Simulation summary

Compound & System & Theory & Ionization potential (IP) [eV] \\
\hline
Ga$_3$As$_2$N & free-standing 2D crystal, on the lattice of Ga3P2N & r²SCAN & 4.89 \\
ordered Zr$_{0.5}$Ti$_{0.5}$SSe & free-standing 2D crystal, +0.5% uniaxial strain along a shortest lattice vector & GGA-PBE & 5.52 \\
InS & free-standing 2D crystal, +6% biaxial strain in its plane & GGA-PBEsol & 6.06 \\
AgI & free-standing 2D crystal & HSE & 6.50 \\